Simulation summary

Within HSE06 hybrid DFT, N on O's site in amorphous Ga-Zn oxide (Ga:Zn = 2:1) (at an O site originally bonded to Ga at 1.84 Å, Ga at 1.86 Å, Ga at 1.89 Å) (remark: a learned potential made the glass; not checked against measurements, and a related check on crystals missed; the RPA puts such levels lower in energy; one site in one model) is found to have a transition level below conduction band (+1/-1) of 1.29 eV.
an unsupported 4-cation-layer slab model of the rutile (P42/mnm) TiO2 (101) surface (bare) was studied in one-shot HSE06 on r2SCAN+rVV10 orbitals and geometries (remark: not checked against measurements; the k-mesh can miss a band edge), where its ionisation energy (mean of both faces) equals 7.73 eV.
a 90° (101) domain wall with head-to-tail polarization in ferroelectric Pca2_1 Hf0.5Zr0.5O2 (a twin that exchanges a and c, by the operation (c,-b,a), cations ordered in planes that alternate along b) was studied in r2SCAN meta-GGA (remark: not checked against measurements), where its wall energy equals 581.5 mJ/m², its barrier for the whole wall to move one step (with oxygen staying in its cation tetrahedron) equals 97.0 mJ/m² and its change in polarization across the wall (with oxygen staying in its cation tetrahedron) equals 72.2 μC/cm².
The nitrogen–oxygen complex (N_i–O_i) in diamond cubic silicon (charge -1, Cs symmetry, local vibrational mode: the 2nd highest of 5) was studied in r2SCAN meta-GGA, where its isotope shift of the harmonic wavenumber (¹⁸O in place of ¹⁶O at the defect's O) equals -5.1 cm-1 and its isotope shift of the harmonic wavenumber (¹⁵N in place of ¹⁴N at the defect's N) equals -25.3 cm-1.